Simulation summary

crystal & space group & case & method & remark & surface energy [J/m²] \\
\hline
Heusler alloy Ru$_2$TiGe (100) surface & - & - & r²SCAN+rVV10 & - & 3.22 \\
YMg$_{16}$Al$_{12}$ (110) surface & I$\bar{4}$3m & - & DFT-r2SCAN & - & 0.72 \\
CaZn2Ga & Amm2 & (102) surface & DFT-r2SCAN & - & 0.98 \\
Cs3CuS2 & R-3c & (21-31) surface & r²SCAN+rVV10 & may be polar & 0.35 \\